Computed values

* δ-AuSn, (10-10) biaxial strain, ε = +1%: r2SCAN meta-GGA calculated band gap 0.00 eV [experiment: unstrained AuSn (B8_1, P63/mmc): band gap 0 eV (a metal, no gap)]
* Ba2O6PbTi (Fm-3m, cubic): SCAN calculated band gap 1.61 eV
* PbO, sheet, +1% biaxial strain in its plane: GLLB-SC calculated band gap 4.90 eV
* LiNaOS (P3m1, trigonal), at 10 gigapascals: PBEsol+D3(BJ) calculated band gap 0.00 eV
* CHfNTi (R-3m, rhombohedral), +2% uniaxial strain parallel to [11-20]: DFT (PBEsol) calculated band gap 0.00 eV
* GeSiO4 (Cmmm), +2% biaxial strain in the (001) plane, other dimensions held: GW (G0W0@PBE) calculated band gap 4.98 eV
* Y2Al5BN8 (P3m1), at 9 GPa: HSE06@PBE calculated band gap 2.82 eV
* W4SeTe7 (P3m1), -3% uniaxial strain along [1-100]: HSE06@PBE calculated band gap 0.94 eV